First-principles data

compound, symmetry, theory, density of states within about 0.4 eV of the Fermi energy [states/eV per atom]
MoSi2-type Ti2Pd, I4/mmm, LDA, 0.814